With r2SCAN+rVV10, we obtain for Ga2Te2S (Imm2) a mean Bader basin volume V_Bader of Ga of 16.4 Å³, a mean Bader basin volume V_Bader of Te of 38.5 Å³ and a mean Bader basin volume V_Bader of S of 31.8 Å³.

With r²SCAN, we obtain for Mo1 Nb1 Ta4 (C2/m) a mean Bader basin volume V_Bader of Ta of 17.6 Å³, a mean Bader basin volume V_Bader of Nb of 16.6 Å³ and a mean Bader basin volume V_Bader of Mo of 18.3 Å³.

With r²SCAN, we obtain for Ag2 Au5 Pt2 (P-1) a mean Bader basin volume V_Bader of Pt of 17.4 Å³, a mean Bader basin volume V_Bader of Ag of 14.8 Å³ and a mean Bader basin volume V_Bader of Au of 17.4 Å³.

Calculations on Na1 P2 S6 Sb1 (P2_1) with r²SCAN yield a mean Bader basin volume V_Bader of Na of 10.6 Å³, a mean Bader basin volume V_Bader of Sb of 22.2 Å³, a mean Bader basin volume V_Bader of P of 10.8 Å³ and a mean Bader basin volume V_Bader of S of 30.5 Å³.

With r²SCAN, we obtain for Ag2 F8 Sr1 Ti1 (P2/m) a mean Bader basin volume V_Bader of Ag of 20.4 Å³, a mean Bader basin volume V_Bader of Sr of 17.5 Å³, a mean Bader basin volume V_Bader of Ti of 6.5 Å³ and a mean Bader basin volume V_Bader of F of 14.0 Å³.

With r2SCAN+rVV10, we obtain for Br2 Pb1 Y2 (R-3m) a mean Bader basin volume V_Bader of Pb of 42.3 Å³, a mean Bader basin volume V_Bader of Y of 17.0 Å³ and a mean Bader basin volume V_Bader of Br of 40.0 Å³.

Calculations on Ba2 Mg1 Sn7 (P-4m2) with r²SCAN yield a mean Bader basin volume V_Bader of Ba of 32.0 Å³, a mean Bader basin volume V_Bader of Mg of 10.3 Å³ and a mean Bader basin volume V_Bader of Sn of 36.1 Å³.

With r2SCAN+rVV10, we obtain for At1 Cl2 Y1 (C2/m) a mean Bader basin volume V_Bader of Y of 14.8 Å³, a mean Bader basin volume V_Bader of At of 56.1 Å³ and a mean Bader basin volume V_Bader of Cl of 34.1 Å³.

Calculations on Fe1 Si1 Ta1 (Cmcm) with r²SCAN yield a mean Bader basin volume V_Bader of Ta of 14.4 Å³, a mean Bader basin volume V_Bader of Fe of 11.9 Å³ and a mean Bader basin volume V_Bader of Si of 14.2 Å³.

Calculations on Bi3 Cl5 O10 Te4 (C2/m) with r2SCAN+rVV10 yield a mean Bader basin volume V_Bader of Bi of 18.3 Å³, a mean Bader basin volume V_Bader of Te of 17.8 Å³, a mean Bader basin volume V_Bader of Cl of 28.3 Å³ and a mean Bader basin volume V_Bader of O of 13.8 Å³.

With r²SCAN, we obtain for Ga12 Hf1 Y3 (P4/mmm) a mean Bader basin volume V_Bader of Y of 15.0 Å³, a mean Bader basin volume V_Bader of Hf of 15.4 Å³ and a mean Bader basin volume V_Bader of Ga of 19.7 Å³.

Calculations on Al1 Hf3 Pd1 Pt2 Zn2 (Amm2) with r²SCAN yield a mean Bader basin volume V_Bader of Hf of 13.6 Å³, a mean Bader basin volume V_Bader of Pd of 23.2 Å³, a mean Bader basin volume V_Bader of Pt of 26.0 Å³, a mean Bader basin volume V_Bader of Zn of 14.7 Å³ and a mean Bader basin volume V_Bader of Al of 8.4 Å³.